{"compound": "Mo (110), bare", "system": "reaction [C2H5O]* + Hf(NMe2)4 → NMe2* + [C2H5O]Hf(NMe2)3 (Hf(NMe2)4 = tetrakis(dimethylamido)hafnium) at a full inhibitor layer of ethanol (bound by EtOH → C2H5O* + ½ H2; 5.9 per nm²), less one molecule per cell,, in-plane cell area 1.54 nm², pressure of the gas 10 Pa", "method": "transition-state theory on r2SCAN+rVV10", "remark": "not checked against measurements; from a constrained structure, not a true saddle; the reference layer relaxed to a lower form; the separated products may be too high; the top may be a constrained point on the way into the layer; with estimated vibrations", "log10 of the net rate per site in s⁻¹, ignoring competing reactions (150 °C)": -26.2, "log10 of the net rate per site in s⁻¹, ignoring competing reactions (250 °C)": -22.4, "log10 of the net rate per site in s⁻¹, ignoring competing reactions (350 °C)": -19.8}
{"compound": "K/InSe monolayer with one upper-face Se monovacancy (one K atom, no substrate)", "system": "at the transition state for crossing the sheet", "method": "r2SCAN+rVV10", "height above the sheet's mid-plane [Å]": -1.85, "Bader charge of K [e]": 0.75, "Hirshfeld moment of K [μB]": 0.02, "net spin moment [μB]": 1, "shortest K-Se distance [Å]": 2.87, "shortest K-In distance [Å]": 2.98}
{"compound": "LiCaSn", "space_group": "No. 187", "system": "r2SCAN-relaxed structure", "method": "DFT-HSE06", "product ρλ of resistivity and mean free path (constant mean free path, along a) [×10⁻¹⁶ Ω m²]": 31.4, "product ρλ of resistivity and mean free path (constant mean free path, along c) [×10⁻¹⁶ Ω m²]": 45.2, "product ρλ of resistivity and mean free path (constant mean free path, from the conductivity's mean over directions) [×10⁻¹⁶ Ω m²]": 34.9}
{"compound": "gas-phase reaction Ti(NMe2)3(SMe) → Ti(NMe2)3 + SMe", "method": "PBE0-D3(BJ)", "Ti-S distance to the leaving ligand in the reactant [Å]": 2.345, "total Wiberg-Mayer bond order to the leaving ligand": 0.84, "relaxed force constant of the bond that breaks [N/m]": 161, "Bader charge on the leaving ligand in the reactant [e]": -0.60, "electronic dissociation energy to unrelaxed fragments [kJ/mol]": 363}